## RhAl in Pm-3m, Ge on Rh's site, rich limits set by the pure elements or spontaneous vacancies, ignoring other compounds
PBEsol on r2SCAN geometries results
remark: not checked against measurements
solution energy (Rh-rich, Ge from bulk Ge): 3.55 eV
solution energy (Al-rich, Ge from bulk Ge): 1.61 eV